First-principles data

compound; space group; case; theory; remark; E_f [eV/atom]; experimental value
AlBN2; P3m1; -; PET-OMAD-S (machine-learned potential); -; -1.06; -
tetragonal Na3SbS4; P-421c; -; r2SCAN+D3(BJ); doubtful: it includes the strain energy of another functional's geometry; -1.02; -
γ-GaSe; -; free-standing 2D crystal, 1 layer; DFT (LDA); doubtful: it includes the strain energy of another functional's geometry; -0.50; -
In2AlGa3Sb6; Cm; -; r2SCAN+rVV10; doubtful: it includes the strain energy of another functional's geometry; 0.03; -
W2Se3Te; P21/m; free-standing 2D crystal, 1 layer; PET-MAD-S 1.6+D3(BJ) (machine-learned potential); -; -0.39; -
Hg3Ag3ScZr; Pm; -; MACE-MPA-0 (machine-learned potential); -; -0.14; -
wurtzite AlP; P63mc; -; PET-OMAD-S+D3(BJ) (machine-learned potential); -; -0.51; AlP (zinc blende, F-43m): formation enthalpy = -167 kJ/mol (298 K)
TiVO4; P-421m; -; vdW-DF-cx; doubtful: it includes the strain energy of another functional's geometry; -2.95; -
SnWMoTiS8; P-1; -; PET-MAD-S 1.6 (machine-learned potential); -; -0.82; -
ScCuAsCl; R3m; -; DFT (LDA); -; -0.75; -
Co6MgSi4Ge2; P3m1; -; PET-OMat-S (machine-learned potential); -; -0.37; -
SnSiGe4C6; Cm; -; PET-OMAD-S (machine-learned potential); -; 0.38; -
Pd4GeSi; C2/m; -; PET-OMAD-S (machine-learned potential); doubtful; -0.59; -
SnTaZrSe4S2; -; free-standing 2D crystal; MACE-MPA-0 (machine-learned potential); -; -0.86; -
Ta2AsP; Pc; -; PET-OMat-S (machine-learned potential); -; -0.70; -
MoSeTe; P63mc; -; TPSS; doubtful: it includes the strain energy of another functional's geometry; -0.45; -
Ge2Ga2Te5; P-3m1; -; SevenNet-l3i5 (machine-learned potential); doubtful: it includes the strain energy of another functional's geometry; -0.14; -
TiMo2SnS8; C2/m; -; DFT (r2SCAN); -; -0.78; -
TaKRb2O8; I-42m; -; DFT-PBEsol; -; -1.51; -
GaAl3As4; P-43m; -; revPBE; -; -0.46; -
Mg2SnZn3S3Se3; P31m; -; DFT-PBE; -; -0.77; -
Sc2ZnPb; P4/mmm; -; DFT-PBEsol; -; -0.37; -
In5As4Sb; R3m; -; PET-OMAD-S (machine-learned potential); -; -0.16; -
RbBSe3; P21/c; -; DFT (r2SCAN); -; -0.67; -
LaLuB8; Pmc21; -; SCAN; doubtful: it includes the strain energy of another functional's geometry; -0.58; -
InP3O9; Cc; -; DFT-PBE; -; -2.08; -
InGaNSb; P3m1; -; vdW-DF-C09; doubtful: it includes the strain energy of another functional's geometry; 0.03; -
AlScN2; P-6m2; -; SCAN; doubtful: it includes the strain energy of another functional's geometry; -1.66; -
BiCdS2I; C2/m; -; MACE-MPA-0 (machine-learned potential); -; -0.52; -
Td-WTe2; -; free-standing 2D crystal, 1 layer; PET-MAD-S 1.6 (machine-learned potential); doubtful: it includes the strain energy of another functional's geometry; -0.11; -
NaAs; P212121; -; DFT-PBEsol; -; -0.36; formation enthalpy = -96.2 kJ/mol (single crystal, 298.15 K)
Ti3Zr; Imm2; -; DFT-PBE; -; 0.05; -